With RPBE//rev-vdW-DF2, we obtain for Ru(dmpd)2 adsorbed on Ru(10-15) precovered with 5.9 O per nm² (1.69 nm² cell, dmpd: 2,4-dimethylpentadienyl) (remark: the same calculation in rev-vdW-DF2 missed its lab check on clean surfaces; the layer rearranges into a higher form than its reference, and a lower one may exist; an adsorbed state may be short-lived; the search may have missed a lower arrangement of the layer; it binds differently on the clean surface) a ΔΔE_ads vs. clean surface (positive = weaker binding) of 2.45 eV.

Calculations on atomic H adsorbed on Rh(211) precovered with 2.2 (MeCp) per nm² (1.78 nm² cell) with RPBE//rev-vdW-DF2 (remark: the same calculation in rev-vdW-DF2 missed its lab check on clean surfaces; the clean surface's cell may differ in width) yield a ΔΔE_ads vs. clean surface (positive = weaker binding) of 0.11 eV.